Simulation summary

- FeLiRb2F6 (space group Fm-3m, #225): r²SCAN crystallographic density Dx 4.20 g/cc, E_hull (compound itself excluded from the hull) -5 meV/atom, E_coh per atom 4.26 eV atom⁻¹
- tantalum arsenide (space group P-6m2, #187): r²SCAN+rVV10 V/N 17.2 Å3/atom
- Al3Pt2Ge (space group Pnma, #62): r²SCAN, for the best-conducting or the mean polarisation (remark: above a zero of ε1 at 2.84 eV that is too damped to count) lowest plasmon energy ħω_p (highest-conductivity or averaged polarization) 17.26 eV
- Cu2BaSe2 (space group I4/mmm, #139): DD-r²SCANH with spin-orbit coupling DD-r2SCANH minimum direct gap minus fundamental gap 0.00 eV
- Zn3Ga3N5 (space group P2/m): HSE06 theoretical minimum direct band gap 1.13 eV, theoretical E_gap with SO coupling 1.12 eV, crystallographic density Dx 6.18 g/cc, E_hull (compound itself excluded from the hull) 84 meV/atom
- TiHgCu2Se4 (space group P-42m, #111): HSE06 theoretical minimum direct band gap 1.93 eV
- (Se6)(Te3Se3) (space group R3): r²SCAN+rVV10 compression modulus 16 GPa
- Bi(PO3F)(IO3) (space group P21/c): r²SCAN+rVV10 heat of formation -1.57 eV atom⁻¹